- NbSe2 (P63/mmc, #194), neutral Se vacancy (VSe) (site 1 of 2), 36-atom supercell, Nb-rich conditions: DFT (LDA) (remark: doubtful: it includes the strain energy of another functional's geometry) formation energy 0.72 eV
- WMo3Te8 (Pmm2), neutral Mo vacancy (site 2 of 3), 24-atom cell, from the pure elements: optB88-vdW (remark: doubtful: it includes the strain energy of another functional's geometry) formation energy 2.69 eV
- S5SeTi6 (P-6m2, #187), neutral S vacancy (VS) (site 1 of 3), 36-atom host supercell, chemical potentials taken from the elemental phases: DFT-PBEsol formation energy 4.39 eV
- ZrSiC2 (R3m), neutral C-on-Si antisite, 28-atom cell, from the pure elements: LAK (remark: doubtful: it includes the strain energy of another functional's geometry) formation energy 5.14 eV
- B4MnTa (R3m, #160), neutral B vacancy (VB) (site 2 of 4), (0001) biaxial strain ε = +1%, 24-atom cell, relative to the pure elements: DFT-PBEsol formation energy 2.39 eV
- Al3GaO6 (R3, #146), neutral O vacancy (VO) (site 2 of 2), 40-atom host supercell, chemical potentials taken from the elemental phases: DFT-PBEsol formation energy 5.63 eV
- C2Ge3Si3Sn2 (Cm, #8), neutral Sn vacancy (VSn) (4-fold site), 30-atom host supercell, chemical potentials taken from the elemental phases: DFT (LDA) formation energy -0.70 eV
- AlAsGa2Sb2 (P3m1, #156), neutral Al-on-As antisite defect (AlAs), 24-atom host supercell, chemical potentials taken from the elemental phases: PET-OMat-S (machine-learned potential) formation energy 1.88 eV